Calculated properties

rVV10 gives Pb2ZnO2I2 (space group C2/m) (in the Pb2CdO2I2 lattice) a lowest Γ-point phonon frequency excluding acoustic modes (imaginary reported as negative) of 39.01 1/cm.
r²SCAN gives Fe8Co2SnSi (space group I4/mmm) (remark: without LO-TO splitting) a maximum zone-center phonon frequency (no LO-TO splitting) of 309 1/cm.
MEAM (force field) gives V2Ni (space group Fmmm) ((010) plane strained biaxially by +1%) (remark: doubtful: it relaxed to a cell whose proportions differ from the given one's by over 8%) a lowest Γ-point phonon frequency excluding acoustic modes (imaginary reported as negative) of 114.3 1/cm.
HSE06 gives BeCd3Se2Te2 (space group Cmm2) a calculated band gap of 1.76 eV.
r²SCAN+SOC predicts that Mo5Ru3 (space group P4/mmm) (remark: doubtful: it includes the strain energy of another functional's geometry) has a formation energy from the elements of 0.24 eV atom⁻¹.
HSE06 gives K4Cu4SeS3 (space group Imm2) ((010) plane strained biaxially by +2.4%) an a-axis lattice constant of 4.150 Å, a unit cell dimension b of 18.86 Å, a cell parameter along the c axis of 7.197 Å, a mass density of 3.455 g/cc, a mean distance to the closest neighbouring atom of 2.692 Å and a shortest Cu–neighbor distance in the first coordination shell of 2.307 Å.
PET-OMat-S (machine-learned potential) gives Nb3CrC4 (space group Pm-3m) (+2% biaxial strain in the (001) plane, other dimensions held) an elastic strain energy of 17.61 meV/atom and a mean in-plane stress σ∥ (positive = tensile) of 11.89 GPa.
PBEsol gives Ti4Bi2Sb5As (space group Amm2) ((010) plane strained biaxially by +2.4%) a calculated band gap of 0.00 eV.
r²SCAN predicts that FeCuS (space group P4/nmm) has an elastic stiffness constant C33 of 63.94 GPa, an elastic stiffness constant C44 of 5.40 GPa and a Poisson's ratio (Voigt–Reuss–Hill average) of 0.303.
PET-OMat-S (machine-learned potential) predicts that TiZr2MoN4 (space group P3m1) (remark: without LO-TO splitting) has a maximum zone-center phonon frequency (no LO-TO splitting) of 542 1/cm.
PBEsol gives La4PAsSb2 (space group P2/m) a lowest Γ-point phonon frequency excluding acoustic modes (imaginary reported as negative) of 68.08 1/cm.
PET-MAD-S 1.6 (machine-learned potential) gives Zn3Hg2Te5 (space group R3m) (on the lattice of Cd3Hg2Te5) (remark: without LO-TO splitting) a maximum zone-center phonon frequency (no LO-TO splitting) of 169 1/cm.
LDA predicts that CaTaNO2 (space group P4mm) has an electron effective mass m* of 0.50 mₑ.
r²SCAN gives AlBiO3 (space group C2/m) ((001) plane strained biaxially by +2%) an elastic strain energy of 5.159 meV/atom and a mean in-plane stress σ∥ (positive = tensile) of 3.440 GPa.
MS-PBEl gives V2Al3 (space group C2/m) a mean density of states in a window of roughly ±0.2 eV centred on EF of 0.350 states/eV per atom.
PET-MAD-S 1.6+D3(BJ) (machine-learned potential) predicts that SrY2F8 (space group C2/m) has a formation energy from the elements of -4.48 eV atom⁻¹.